| Crystal | Space group | Method | Result |
|---|---|---|---|
| Ra$_2$YCu$_2$CoO$_7$ | No. 47 | r2SCAN+U shifted to the HSE06 gap | calculated absorption threshold measured from the band-gap energy 0.59 eV; direct absorption onset at α = 10 μm⁻¹ 2.45 eV; direct optical absorption coefficient α at λ = 589 nm 0.086 per μm; limiting efficiency of a 0.5-micrometre-thick solar cell based on the direct absorption spectrum 12.8 % |
| AmS$_2$Cl$_2$ | No. 12 | r2SCAN+rVV10 shifted to the HSE06 gap | calculated absorption threshold measured from the band-gap energy 0.02 eV; direct absorption onset at α = 10 μm⁻¹ 0.85 eV; direct optical absorption coefficient α at λ = 589 nm 16 per μm; limiting efficiency of a 0.5-micrometre-thick solar cell based on the direct absorption spectrum 23.8 % |
| KGa2UCl8 | P2/m | r2SCAN+rVV10 shifted to the HSE06 gap | calculated absorption threshold measured from the band-gap energy 0.00 eV; direct absorption onset at α = 10 μm⁻¹ 1.70 eV; direct optical absorption coefficient α at λ = 589 nm 7.9 per μm; limiting efficiency of a 0.5-micrometre-thick solar cell based on the direct absorption spectrum 29.5 % |
| HfS2 | R-3m | r2SCAN+rVV10 shifted to the HSE06 gap | calculated absorption threshold measured from the band-gap energy 1.01 eV; direct absorption onset at α = 10 μm⁻¹ 2.94 eV; direct optical absorption coefficient α at λ = 589 nm 0.00 per μm; limiting efficiency of a 0.5-micrometre-thick solar cell based on the direct absorption spectrum 4.0 % |
| Na$_2$TaNbTe$_4$ | No. 187 | r2SCAN+rVV10 shifted to the HSE06 gap | calculated absorption threshold measured from the band-gap energy 0.35 eV; direct absorption onset at α = 10 μm⁻¹ 1.43 eV; direct optical absorption coefficient α at λ = 589 nm 29 per μm; limiting efficiency of a 0.5-micrometre-thick solar cell based on the direct absorption spectrum 18.9 % |
| Ca3PN | Pnma | r2SCAN shifted to the HSE06 gap | calculated absorption threshold measured from the band-gap energy 0.13 eV; direct absorption onset at α = 10 μm⁻¹ 3.21 eV; direct optical absorption coefficient α at λ = 589 nm 0.13 per μm; limiting efficiency of a 0.5-micrometre-thick solar cell based on the direct absorption spectrum 16.7 % |
| MnPtS$_4$ | No. 12 | r2SCAN+rVV10 shifted to the HSE06 gap | calculated absorption threshold measured from the band-gap energy 0.21 eV; direct absorption onset at α = 10 μm⁻¹ 1.68 eV; direct optical absorption coefficient α at λ = 589 nm 54 per μm; limiting efficiency of a 0.5-micrometre-thick solar cell based on the direct absorption spectrum 25.9 % |
| RbC$_6$HO$_4$Cl$_2$·2H$_2$O | No. 14 | r2SCAN+rVV10 shifted to the HSE06 gap | calculated absorption threshold measured from the band-gap energy 0.00 eV; direct absorption onset at α = 10 μm⁻¹ 2.14 eV |
| Ag$_2$CuZnCl$_6$ | No. 1 | r2SCAN shifted to the HSE06 gap | calculated absorption threshold measured from the band-gap energy 0.09 eV; direct absorption onset at α = 10 μm⁻¹ 1.73 eV; direct optical absorption coefficient α at λ = 589 nm 12 per μm; limiting efficiency of a 0.5-micrometre-thick solar cell based on the direct absorption spectrum 27.3 % |
| Cs$_2$Mg$_3$MoF$_{12}$ | No. 12 | r2SCAN+U shifted to the HSE06 gap | calculated absorption threshold measured from the band-gap energy 1.67 eV; direct absorption onset at α = 10 μm⁻¹ 6.23 eV; direct optical absorption coefficient α at λ = 589 nm 0.00 per μm; limiting efficiency of a 0.5-micrometre-thick solar cell based on the direct absorption spectrum 0.2 % |
| K$_4$Ag$_2$AsP | No. 38 | r2SCAN+rVV10 shifted to the HSE06 gap | calculated absorption threshold measured from the band-gap energy 0.39 eV; direct absorption onset at α = 10 μm⁻¹ 2.43 eV; direct optical absorption coefficient α at λ = 589 nm 0.41 per μm; limiting efficiency of a 0.5-micrometre-thick solar cell based on the direct absorption spectrum 16.5 % |
| BaV8O21 | P-1 | r2SCAN shifted to the HSE06 gap | calculated absorption threshold measured from the band-gap energy 0.54 eV; direct absorption onset at α = 10 μm⁻¹ 3.70 eV; direct optical absorption coefficient α at λ = 589 nm 0.00 per μm; limiting efficiency of a 0.5-micrometre-thick solar cell based on the direct absorption spectrum 4.5 % |